Simulation summary

The initial uptake of bis(ethylcyclopentadienyl)ruthenium after the inhibitor hexafluoroacetylacetone (enol) (100 Pa; a full layer wherever it stays) on uncovered Ru(0001) compared with a SiOCH surrogate, methylated amorphous SiO2 carrying 2.8 Si-bound CH3 and 1.4 OH per nm² (10 Pa precursor partial pressure) was studied in transition-state theory on r²SCAN+rVV10 (no better than guessing on published processes) (remark: this method missed its lab check on sticking probabilities; first steps on ideal surfaces, not a film's selectivity; one patch of a glass that a learned potential made; the slab may have a lower form; this approach missed its lab check on selectivity; uptake on Ru(0001) is rough; uptake on SiOCH may be too high), where its log10 of the Ru(0001)/SiOCH uptake rate ratio at 250 °C equals 13.2 and its log10 of the Ru(0001)/SiOCH uptake rate ratio at 350 °C equals 10.2.